{"formula": "lone niobium adatom on suspended monolayer 1H-TaS2 with one oxygen dopant replacing an S atom of the upper face", "case": "at the top of the penetration barrier", "xc": "rev-vdW-DF2", "nearest-neighbour Nb–Ta distance [angstrom]": 2.67, "energy cost of deforming the sheet [eV]": 5.34}